Formula  Symmetry  System  Theory  Remark  Result
tetragonal Ni2UP2  I4/mmm  neutral Ni(P), 25-atom cell, μ_i = μ_i(pure element)  PET-OMat-S (machine-learned potential)  -  E_form 1.29 eV
orthorhombic ordered Cd0.25Hg0.75Se  Pmn2_1  -  sX-LDA  -  calculated energy gap 0.18 eV
monoclinic Co4Si5  P2_1/m  Ru(Co) (site 1 of 4), 1/16 substitution  PET-OMat-S (machine-learned potential)  doubtful: it relaxed to a cell whose proportions differ from the given one's by over 8%  energy of substitution 0.39 eV
(110)-oriented cubic Mn2WSi surface  Fm-3m  t_film = 8.1 Å  PBEsol  -  average distance from each atom to its closest neighbor 2.442 Å; slab thickness d between the centres of the outermost atoms 6.242 Å; minimum interatomic distance 2.414 Å
(110)-oriented tetragonal Cu5Pd4 surface  I4/mmm  t_film = 17.0 Å  r2SCAN+rVV10  -  work function Φ 4.88 eV
SrBiSe2F  P4/nmm  sheet, 1 layer  vdW-DF-C09  -  ionization potential (IP) 5.40 eV
LaOH  F-43m  (110) surface, 6.0 Å film  LDA  -  calculated minimum vertical band gap 2.761 eV
Ti3Pd5  P4/mmm  W substituting for Pd (next to 5 Pd and 5 Ti), 1 in 20  PBEsol  -  energy of substitution 2.80 eV
tetragonal AlNiCo  I4_1md  -  PBEsol+DMFT  -  maximum dynamically screened moment of a d shell in the paramagnetic state 0.741 μ_B; maximum short-time (τ = 0) d-shell moment 1.520 μ_B
Cu2In5GaP4S4  I-42m  -  PET-OMAD-S (machine-learned potential)  -  v_t (polycrystal) 2.434 km/s; elastic Debye temperature θ_D 288.1 K
orthorhombic Pd7Fe2  Fmmm  -  EAM (force field)  -  softest optical mode frequency at q = 0 (negative if unstable) 101.2 cm⁻¹
(10-10)-oriented trigonal Bi5Au3Sb surface  P31m  t_film = 17.6 Å  PET-OMat-S (machine-learned potential)  -  surface energy σ 0.39 J m⁻²